DFT results

CsMnC3N3 (space group Fm-3m) by PBEsol => mean density of states in a window of roughly ±0.4 eV centred on EF 0.233 states/eV per atom, electron spin polarization in an energy window around EF -90.30 %, maximum local spin moment 1.443 Bohr magnetons
Hg1 Li2 Se4 Si1 (space group No. 39) by HSE06 => formation energy from the elements -0.83 eV per atom
Pt4 S1 Te9 Zr1 (space group No. 8) by rVV10 => volume 26.9 Å3/atom
Au2In3Sb2 (space group Fmm2) by PET-OMat-S (machine-learned potential) => volume 24.3 Å3/atom
Au1 S1 (space group No. 12) by PBEsol+D3(BJ) (remark: doubtful: it relaxed to a cell whose proportions differ from the given one's by over 8%) => volume 18.9 Å3/atom
Cd3 Mg3 S1 Se5 (space group No. 156) by r²SCAN => calculated direct gap Eg,dir 1.608 eV
GeH3BCl5NSi (space group P21/m) by rVV10 => volume 19.5 Å3/atom
CsAcSe2 (space group P63/mmc), on the lattice of CsAcTe2 by PBEsol => C33 25.01 GPa, C44 4.80 GPa, VRH Poisson's ratio 0.193, longitudinal wave velocity of the polycrystalline aggregate 2.271 km/s, transverse sound velocity vt of the polycrystalline aggregate 1.401 km/s, Debye temperature from elastic constants 130.0 K
C30H12S4 (space group No. 2) by mBEEF => calculated direct gap Eg,dir 0.885 eV
InGaAsSb (space group Pmmn), on the lattice of InAlAsSb by PBEsol+D3(BJ) (remark: doubtful) => mean density of states in a window of roughly ±0.2 eV centred on EF 0.417 states/eV per atom
FeAsO4 (space group C2) by LC-ωPBE => calculated E_gap 9.93 eV
Ag2 Au1 Pd4 (space group No. 71) by HSE06 => formation energy from the elements -0.11 eV per atom
Ge1 Hg1 Mn2 O6 (space group No. 146) by r²SCAN => volume 11.0 Å3/atom
C1 N5 Nb3 Ti3 (space group No. 156) by PBEsol => mean density of states in a window of roughly ±0.4 eV centred on EF 0.440 states/eV per atom
B2 Co3 V1 (space group No. 191) by HSE06 => mean density of states in a window of roughly ±0.2 eV centred on EF 0.406 states/eV per atom
Co2 Mn1 Ni1 (space group No. 123) by PET-OMat-S (machine-learned potential) (remark: without LO-TO splitting) => ω_max(Γ) 280 cm⁻¹